Computed values

We ran DFT (PBE) on Ba1 Cl1 F1 in P4/nmm (keeping the BaFBr lattice) (remark: without LO-TO splitting) and found that its ω_max(Γ) is 249 cm-1.
When As1 B1 Ga1 N1 in P6̄m2 (uniaxial [112̄0] strain of +2%) is calculated with PBE+D3(BJ) (remark: without LO-TO splitting), the ω_max(Γ) is 897 cm-1.